Calculated properties

With PBE, we obtain for Au1 In2 Sn2 [C2/m] a lattice parameter a of 11.97 Å, a unit-cell parameter b of 3.367 Å, a c-axis lattice parameter of 8.611 Å, a ρ of 8.584 g/cm³, an average nearest-neighbor distance of 3.005 Å and an interaxial angle β in the conventional cell of 132.2 degrees.
Calculations on Al1 O6 Sc2 Y1 [Cm] with PBEsol yield a lattice parameter a of 11.50 Å, a unit-cell parameter b of 3.161 Å and a c-axis lattice parameter of 6.832 Å.
With PBE, we obtain for the S(Br) defect in Br1 K1 [R-3m] (biaxial ε∥ = -2.4% on (111), doping level 1/16) a lattice parameter a of 4.611 Å, a c-axis lattice parameter of 11.87 Å, an average nearest-neighbor distance at the 6-coordinate dopant site of 3.290 Å and a relative change in mean atomic volume of 0.005 %.
Calculations on Cd substituting for Zn in Hf2CuZnSi4 [P-4m2] (1 in 4) with PBEsol yield a lattice parameter a of 3.678 Å, a c-axis lattice parameter of 8.997 Å, an average nearest-neighbor distance at the 8-coordinate dopant site of 2.620 Å and a relative change in mean atomic volume of 1.420 %.